{"formula": "TiRu3O8", "sg": "Cmmm", "case": "N substituting for O (site 3 of 3), 1 in 16", "xc": "PBE", "average DOS within approximately ±0.4 eV of the Fermi level [states/eV per atom]": 0.572}
{"formula": "SnZnSe2 (tin zinc selenide)", "sg": "R3m, rhombohedral", "case": "free-standing 2D crystal, 3 layers", "xc": "LDA", "remark": "doubtful", "work function φ [eV]": 6.2}
{"formula": "Pd3PtGe2Si2", "sg": "Pm, monoclinic", "xc": "MACE-MPA-0 (machine-learned potential)", "polycrystalline transverse sound velocity [km/s]": 2.282, "Debye temperature (elastic) [K]": 304.6}
{"formula": "CsKAg2O2 (cesium potassium silver oxide)", "sg": "Immm, orthorhombic", "xc": "WC", "remark": "doubtful: it includes the strain energy of another functional's geometry", "enthalpy of mixing ΔH_mix from the I4/mmm end members CsAgO and KAgO [meV atom⁻¹]": 17.45}
{"formula": "Ta3GeSi5", "sg": "C2, monoclinic", "xc": "WC", "average DOS within approximately ±0.2 eV of the Fermi level [states/eV per atom]": 0.339}
{"formula": "Hf-Ru compound HfRu", "sg": "Cmmm, orthorhombic", "case": "neutral H at an interstitial site, under -2% of biaxial strain in the (110) plane, 32-atom cell", "xc": "PBEsol", "average DOS within approximately ±0.4 eV of the Fermi level [states/eV per atom]": 0.300}
{"formula": "Zr3S2Se4", "sg": "P-3m1, trigonal", "case": "neutral Se antisite on the S site, 36-atom cell, from the pure elements", "xc": "r²SCAN", "remark": "doubtful: it includes the strain energy of another functional's geometry", "energy of formation [eV]": 0.4}
{"formula": "SiSn (11-20) surface", "sg": "P3m1, trigonal", "case": "6.4 Å film, hydrogen-capped", "xc": "PBEsol", "electron affinity χ [eV]": 3.3}
{"formula": "Li-Au-Sn compound LiAuSn", "sg": "P6_3/mmc, hexagonal", "case": "(11-20) facet, 4.7 Å film", "xc": "PBE", "work function φ [eV]": 4.1}
{"formula": "Ta-W-Mo compound Ta2WMo3", "sg": "Amm2, orthorhombic", "case": "(010) facet, 4.6 Å film", "xc": "r²SCAN", "remark": "doubtful", "average DOS within approximately ±0.2 eV of the Fermi level [states/eV per atom]": 1.180}
{"formula": "In2SeS", "sg": "Cm, monoclinic", "case": "free-standing 2D crystal, 1 layer", "xc": "vdW-DF-cx", "valence band maximum below the vacuum level [eV]": 6.1}
{"formula": "VWN2 (vanadium tungsten nitride)", "sg": "Imm2, orthorhombic", "xc": "r²SCAN", "average DOS within approximately ±0.2 eV of the Fermi level [states/eV per atom]": 0.517, "Fermi-surface average of vF [10⁵ m/s]": 3.924}